compound, theory, result
"P63mc ZnO(0001)B on Fd-3m Si(111), fit 3", r2SCAN+rVV10, shortest nearest-neighbour distance across the interface 1.71 Å
orthorhombic Pd3S(001)/cubic BaZrO3(110) junction, r2SCAN+rVV10, shortest nearest-neighbour distance across the interface 2.17 Å; dipole-induced potential shift at the interface 0.770 eV
cubic AcH2(110)/B1 LiF(100) junction, r2SCAN+rVV10, shortest nearest-neighbour distance across the interface 2.16 Å; dipole-induced potential shift at the interface 0.743 eV
hexagonal MnSb(10-10)/cubic SrS(100) junction, r2SCAN+rVV10, shortest nearest-neighbour distance across the interface 3.12 Å; dipole-induced potential shift at the interface 1.11 eV
hexagonal YGa2(10-11)/orthorhombic perovskite YScO3(001) junction, r2SCAN+rVV10, shortest nearest-neighbour distance across the interface 1.96 Å; dipole-induced potential shift at the interface 1.51 eV
marcasite-type NiSb2(101)/cubic GaSb(110) junction, r2SCAN+rVV10, shortest nearest-neighbour distance across the interface 2.43 Å; dipole-induced potential shift at the interface 0.245 eV
bct In(110)/cubic LiBr(100) junction, r2SCAN+rVV10, shortest nearest-neighbour distance across the interface 3.50 Å; dipole-induced potential shift at the interface 0.183 eV
cubic FeNi3(110)/cubic BeS(110) junction, r2SCAN+rVV10, shortest nearest-neighbour distance across the interface 2.18 Å; dipole-induced potential shift at the interface -0.235 eV
cubic RhSi(111)/hexagonal ZnO(0001)A junction, r2SCAN+rVV10, shortest nearest-neighbour distance across the interface 1.69 Å; dipole-induced potential shift at the interface 1.58 eV
P-3m1 TiTe2(0001) on R-3 ScCl3(0001), r2SCAN+rVV10, shortest nearest-neighbour distance across the interface 3.85 Å; dipole-induced potential shift at the interface 0.0896 eV
"hexagonal Nb2AlC(0001)/hexagonal GaN(11-20) junction, fit 4", r2SCAN+rVV10, shortest nearest-neighbour distance across the interface 2.15 Å; dipole-induced potential shift at the interface 0.574 eV
cubic TbHg(100)/tetragonal SnO2(100) junction, r2SCAN+rVV10, shortest nearest-neighbour distance across the interface 2.12 Å; dipole-induced potential shift at the interface -2.26 eV
tetragonal TiAl(101)/cubic CaO(100) junction, r2SCAN+rVV10, shortest nearest-neighbour distance across the interface 1.89 Å; dipole-induced potential shift at the interface 2.83 eV
rutile-type RuO2(100)/α-SrTa2O6(100) junction, r2SCAN+rVV10, shortest nearest-neighbour distance across the interface 1.96 Å; dipole-induced potential shift at the interface 0.758 eV
body-centered cubic W(110)/pyrochlore Gd2Sn2O7(110) junction, r2SCAN+rVV10, shortest nearest-neighbour distance across the interface 1.84 Å; dipole-induced potential shift at the interface 2.06 eV
cubic TmAu(110)/trirutile MgSb2O6(001) junction, r2SCAN+rVV10, shortest nearest-neighbour distance across the interface 2.02 Å; dipole-induced potential shift at the interface -1.62 eV